Calculated properties

* Cu4 Mg5 Zn1 (P4/mmm), (110)-oriented surface, 8.8 Å film: DFT-PBEsol (remark: doubtful: the differences between the cells may be largely numerical noise or rounding) electron work function 3.88 eV